* tetragonal magnesium rhodium lead silicide Mg₄Rh₄PbSi₃ (I4mm, No. 107): r2SCAN lowest optical phonon at the zone centre (negative if imaginary) 62.76 cm⁻¹
* tetragonal Na₂MgGeTe₄ (I4̄2m, No. 121): LDA (remark: doubtful: it includes the strain energy of another functional's geometry) formation energy -0.56 eV/atom
* rhombohedral silver strontium tin chloride Ag₂SrSnCl₆ (R3, No. 146): HSE06 lowest optical phonon at the zone centre (negative if imaginary) 27.68 cm⁻¹
* W2VMo3Cr2 (I4mm): HSE06 volume 14.2 Å³/atom